Simulation summary

Within HSE06-D3//r2SCAN+rVV10, WCl5 adsorbed on silicon (100)-(2×1) terminated with one F per dimer atom (coverage 0.85 per nm², intact) (remark: not checked against measurements) is found to have an adsorbate binding energy E_b (more negative = stronger binding) of -0.77 eV. Within RPA@PBEsol//r2SCAN+rVV10, bare m-HfO2(001) with adsorbed MoO2Cl2 (coverage 0.95 per nm², intact) (remark: not checked against measurements; partly dissociated, with a bond stretched by over 18%; the surface is metastable, as it has a lower form; at best metastable, as a reacted form is lower in r2SCAN+rVV10; a bond of the surface opens) is found to have an adsorbate binding energy E_b (more negative = stronger binding) of -3.65 eV. Within PBEsol on HSE06 geometries, a F(i)-F(i) pair in low quartz (silica) (charge -1, spin 1/2, about C1 symmetry, nucleus: Si with 4 O at 1.60 to 1.66 Å, 1.66 Å from the atom with the most spin) (remark: this charge is never the stable one; HSE06, which gave the structure, may spread the hole too far) is found to have a N↑ − N↓ in the atom's Voronoi cell of 0.002 electrons. zirconium-substituted P21/c HfO2 (75% of cation sites) with the dopants filling adjacent cation planes in turn, the planes stacked along the polar phase's b axis (stress-free, Zr24Hf8O64 cell) was studied in DFT (PBEsol) (remark: not checked against measurements), where its energy referenced to the polar Pca21 structure equals -54.4 meV per formula unit.